{"formula": "BaCaMn2O5", "sg": "P4/mmm", "case": "Bi substituting for Ca, 1 in 4", "xc": "PBEsol+DMFT", "remark": "not the ground state", "largest persistent d-electron local moment in the paramagnet [μB]": 3.959, "maximum instantaneous local moment of a d shell [μB]": 4.056}
{"formula": "NaSrGaF6", "sg": "P312", "case": "oxygen-on-fluorine substitution, O doping level: 16.7%", "xc": "SCAN", "total spin magnetic moment of the cell [μB]": 1, "highest spin moment of any atom [μB]": 0.544}
{"formula": "TaTi7Si7Ge", "sg": "Pm", "xc": "optB88-vdW", "DOS within ~0.4 eV of E_F [states/eV per atom]": 0.584}
{"formula": "ordered GdTa0.5Nb0.5O4", "sg": "P2", "xc": "HSE06", "highest spin moment of any atom [μB]": 6.843}
{"formula": "B1 lead telluride", "case": "vanadium-on-lead substitution, 1 out of 16", "xc": "TM", "total spin magnetic moment of the cell [μB]": 2.999, "highest spin moment of any atom [μB]": 2.597}
{"formula": "calcium ruthenium trioxide", "sg": "R-3c", "xc": "HSE06", "DOS within ~0.2 eV of E_F [states/eV per atom]": 0.189, "spin polarization around the Fermi energy [%]": -100}
{"formula": "(101)-oriented Ti4TaRu5 surface", "sg": "P4/mmm", "case": "12.0 Å thick film", "xc": "r2SCAN", "average nearest-neighbour interatomic distance [Å]": 2.562, "extent of the slab's atomic coordinates along the surface normal [Å]": 11.20, "smallest interatomic separation [Å]": 2.402}
{"formula": "Ga3AlP2NAs", "sg": "Pm", "xc": "GFN1-xTB (tight binding)", "atomic volume [Å^3/atom]": 20.0}
{"formula": "SrPtAl2Si", "sg": "I4mm", "case": "(100) surface, 10.5 Å film", "xc": "r2SCAN", "WF [eV]": 3.89}
{"formula": "HgZn2SSe2", "sg": "Cm", "xc": "r²SCAN+D4+SOC", "CBM effective mass [m₀]": 0.09}
{"formula": "Ca4PtAu", "sg": "C2/c", "xc": "PBEsol", "heat of formation [eV atom⁻¹]": -0.65}
{"formula": "Ag2NiO2", "sg": "R-3m", "xc": "WC", "remark": "doubtful", "spin polarization around the Fermi energy [%]": 40.29}
{"formula": "SrB2MnO6", "sg": "R-3", "case": "Se substituting for O, 1 in 24", "xc": "PBEsol", "total spin magnetic moment of the cell [μB]": 12, "highest spin moment of any atom [μB]": 2.562}
{"formula": "K2PbSn2Se4", "sg": "C2/m", "xc": "PBEsol", "remark": "doubtful", "hole effective mass m_h* harmonically averaged over directions [m₀]": 0.260}
{"formula": "Pd3V2S8", "sg": "P-3m1", "case": "2D slab, layer count 3", "xc": "rVV10", "conduction band minimum below the vacuum level [eV]": 5.52}
{"formula": "Sc4IrBi2", "sg": "C2/c", "case": "platinum-on-iridium substitution, 1 out of 4", "xc": "BEEF-vdW", "DOS within ~0.4 eV of E_F [states/eV per atom]": 0.698}
{"formula": "Ti3Pt", "sg": "Pm-3n", "case": "iridium-on-titanium substitution, 1 out of 24", "xc": "optB88-vdW", "DOS within ~0.4 eV of E_F [states/eV per atom]": 1.119}
{"formula": "CoAg3Cu4", "sg": "R3m", "xc": "PBEsol+DMFT", "largest persistent d-electron local moment in the paramagnet [μB]": 1.261, "maximum instantaneous local moment of a d shell [μB]": 1.737}
{"formula": "(11-20)-oriented Pb2SnSeTe2 surface", "sg": "P3m1", "case": "6.7 Å thick film", "xc": "HISS+SOC", "calculated energy band gap [eV]": 0.87}
{"formula": "(100)-oriented Sc4TiO4Se4 surface", "sg": "C2/m", "case": "19.7 Å thick film", "xc": "r2SCAN", "DOS within ~0.2 eV of E_F [states/eV per atom]": 0.086}
{"formula": "(11-20)-oriented CaZrP2 surface", "sg": "R3m", "case": "3.8 Å thick film", "xc": "HSE06+BSE", "binding energy E_bind of the lowest momentum-direct exciton [eV]": 0.670, "E_opt (first bright exciton) [eV]": 0.642}
{"formula": "InAlSe2", "sg": "Pmn21", "xc": "GW (G0W0 from PBE)", "calculated energy band gap [eV]": 1.62}
{"formula": "(110)-oriented HfPdCu surface", "sg": "I4mm", "case": "9.5 Å thick film", "xc": "HSE06", "DOS within ~0.2 eV of E_F [states/eV per atom]": 0.370}
{"formula": "DyTl", "sg": "Pm-3m", "xc": "PBEsol", "magnetic moment per atom [Bohr magnetons per atom]": 2.31}